Calculated properties

formula	system	method	d(Ru–I) of the new bond in the first product [Å]	Mayer bond order between the newly bonded Ru and I atoms in the first product	q_Hirshfeld(Ru) in product 1 [e]	interatomic distance R(H-C) of the newly created bond in the second product [Å]	H–C Mayer bond order in the second product (new bond)
gas-phase protolysis Ru(MeCp)2 + HI → Ru(MeCp)I + MeCpH	MeCpH: 1-methylcyclopentadiene	ωB97X-D3(BJ)	2.55	0.97	0.27	1.11	0.92